Simulation summary

HSE06 with spin–orbit coupling run on arsenic replacing silicon at site 1 (surrounded by 1 Ge and 3 Si) in atomic layer 4 of sample 4 of an amorphous Ti0.33(Si,Ge)0.67 contact on Si0.5Ge0.5 finished: segregation energy from the bulk = -0.381 eV, shift of the electron barrier = -0.624 eV